| formula | space group | method | result |
|---|---|---|---|
| GaY | Cmcm, orthorhombic | r2SCAN meta-GGA | site magnetic moment (max.) 0.10 μ_B; saturation magnetic polarisation Js 0.06 T; magnitude of the spin polarization at the Fermi level 42 %; lowest energy among non-FM spin configurations, referenced to FM 11.2 meV per magnetic atom |
| LiCa2RhH6 | Fm-3m | r2SCAN meta-GGA | site magnetic moment (max.) 0.34 μ_B; saturation magnetic polarisation Js 0.00 T; magnitude of the spin polarization at the Fermi level 0.0 %; lowest energy among non-FM spin configurations, referenced to FM -13.8 meV per magnetic atom |
| FeCoCa2O6 | R-3, rhombohedral | r2SCAN+U | site magnetic moment (max.) 3.08 μ_B; saturation magnetic polarisation Js 0.77 T; lowest energy among non-FM spin configurations, referenced to FM 23 meV per magnetic atom |
| CuLiKF5 | Amm2, orthorhombic | HSE06 hybrid DFT | site magnetic moment (max.) 1.27 μ_B; saturation magnetic polarisation Js 0.00 T |
| ScBe | Cmcm | r2SCAN meta-GGA | site magnetic moment (max.) 0.17 μ_B; saturation magnetic polarisation Js 0.13 T; magnitude of the spin polarization at the Fermi level 36 %; lowest energy among non-FM spin configurations, referenced to FM 8.4 meV per magnetic atom |
| AlFe3C | R-3m, rhombohedral | r2SCAN meta-GGA | site magnetic moment (max.) 2.13 μ_B; saturation magnetic polarisation Js 0.00 T; magnitude of the spin polarization at the Fermi level 0.0 %; lowest energy among non-FM spin configurations, referenced to FM -82 meV per magnetic atom |
| Cu2BaGe2O7 | Pnma, orthorhombic | r2SCAN meta-GGA | site magnetic moment (max.) 0.63 μ_B; saturation magnetic polarisation Js 0.00 T; lowest energy among non-FM spin configurations, referenced to FM -54 meV per magnetic atom |
| Heusler GaMnRu2 | Fm-3m, cubic | r2SCAN meta-GGA | site magnetic moment (max.) 3.02 μ_B; saturation magnetic polarisation Js 0.00 T; magnitude of the spin polarization at the Fermi level 0.0 %; lowest energy among non-FM spin configurations, referenced to FM -46 meV per magnetic atom |
| K4RhPdC4 | P-3m1 | r2SCAN+rVV10 | site magnetic moment (max.) 0.51 μ_B; saturation magnetic polarisation Js 0.05 T; magnitude of the spin polarization at the Fermi level 100 %; lowest energy among non-FM spin configurations, referenced to FM 6.5 meV per magnetic atom |
| ScCsH3 | P63/mmc, hexagonal | r2SCAN+rVV10 | site magnetic moment (max.) 0.39 μ_B; saturation magnetic polarisation Js 0.00 T; magnitude of the spin polarization at the Fermi level 0.0 %; lowest energy among non-FM spin configurations, referenced to FM -13 meV per magnetic atom |
| TiCsI3 | P63/mmc, hexagonal | r2SCAN+rVV10 | site magnetic moment (max.) 1.55 μ_B; saturation magnetic polarisation Js 0.00 T |
| GaMnH3 | Pm-3m, cubic | r2SCAN meta-GGA | site magnetic moment (max.) 3.15 μ_B; saturation magnetic polarisation Js 0.95 T; magnitude of the spin polarization at the Fermi level 30 %; lowest energy among non-FM spin configurations, referenced to FM 110 meV per magnetic atom |